Mn2GeS4 [Pnma]; r²SCAN and HSE06; highest polar longitudinal frequency 438 cm-1
triclinic V4Bi6SrO20 [P-1]; r2SCAN; highest polar longitudinal frequency 918 cm-1
Ba2YBiO6 [R-3]; r2SCAN; highest polar longitudinal frequency 652 cm-1
monoclinic Cr3Mn3O8 [C2/m]; r²SCAN+U and HSE06; highest polar longitudinal frequency 710 cm-1